Calculated properties

The reaction Ru(cymene)(chd) → Ru(cymene)* + chd (with further changes of bonds; Ru(cymene)(chd) = (1,3-cyclohexadiene)(p-cymene)ruthenium) on amorphous SiO₂ film surface with an areal OH density of 4.1/nm² (cell footprint 1.45 nm², gas pressure set to 10 Pa) was studied in transition-state theory on HSE06-D3(BJ)//r2SCAN+rVV10 (remark: r2SCAN+rVV10 missed its lab check on sticking probabilities; a lower path may exist; one patch of a glass that a learned potential made; other bonds change too; the adsorbed product is no minimum; the products lie above the transition state; the saddle may be that of another motion; the slab has a lower form; with estimated vibrations), where its log10 of the site-normalised net rate (s⁻¹) at 150 °C, parallel reactions not considered equals -11.1, its log10 of the site-normalised net rate (s⁻¹) at 250 °C, parallel reactions not considered equals -9.3, its log10 of the site-normalised net rate (s⁻¹) at 350 °C, parallel reactions not considered equals -8.3 and its log10 of the site-normalised net rate (s⁻¹) at 450 °C, parallel reactions not considered equals -7.5. The reaction Ru(EtCp)* + H2 → RuH(EtCp)* + H* (with that H on an atom that held the fragment) on β-Si3N4(0001) with 6.0 OH and 6.0 NH per nm², carrying the product of O-H* + Ru(EtCp)2 → O-Ru(EtCp)* + EtCpH (cell footprint 1.50 nm², gas pressure set to 10 Pa) was studied in transition-state theory on rev-vdW-DF2//r2SCAN+rVV10 (remark: not checked against measurements; includes a rearrangement of the surface; the product can fall back, so it assumes a further step that takes 1 s; the slab has a lower form), where its log10 of the site-normalised net rate (s⁻¹) at 150 °C, parallel reactions not considered equals -12.8, its log10 of the site-normalised net rate (s⁻¹) at 250 °C, parallel reactions not considered equals -12.4, its log10 of the site-normalised net rate (s⁻¹) at 350 °C, parallel reactions not considered equals -12.2 and its log10 of the site-normalised net rate (s⁻¹) at 450 °C, parallel reactions not considered equals -12.1.